When a (10-10) slab of NiAs-type nickel selenide (6.3 Å slab) is calculated with PBEsol, the surface energy is 0.58 J/m2.
When a neutral Y-site vacancy in a sheet of YCI (relative to the pure elements, supercell of 24 atoms) is calculated with PET-OMat-S (machine-learned potential), the defect formation energy is 4.05 eV.
We ran PBEsol on BiAsO$_{4}$ (bismuth arsenate) in I4$_{1}$/a, tetragonal and found that its lattice constant a is 5.106 Å, its lattice constant c is 11.66 Å, its density is 7.601 g/cm³, its mean distance to the nearest neighbour is 1.840 Å and its shortest distance between two atoms is 1.726 Å. Experiment gives BiAsO4 (I41/a) a = 5.08, c = 11.7 Å (tetragonal) and a density of 7.64 g/cm³ (tetrarooseveltite, scheelite type, from X-ray cell).
We ran PET-OMat-S+D3(BJ) (machine-learned potential) on a neutral In-site vacancy in Sc$_{3}$InN$_{4}$ in Pm-3m, cubic (relative to the pure elements, supercell of 32 atoms) and found that its defect formation energy is 4.57 eV.